Calculated properties

Calculations on a Ga atom (neighbours O at 1.81, 1.85, 1.91 and 1.92 Å; nearest metal Ga at 2.91 Å; 3.85 Å from the defect) at an O vacancy (charge +2; the missing O was bonded to 3 Ga; nearest metals Ga at 1.9 Å, Ga at 2.4 Å, Ga at 2.7 Å, Ga at 3.0 Å and Ga at 3.2 Å) in amorphous Ga2O3 with DFT (r2SCAN) (remark: such values missed their lab check; a learned potential made the glass) yield a quadrupole coupling C_Q of ⁷¹Ga of 26.6 MHz and a field-gradient asymmetry η of 0.57.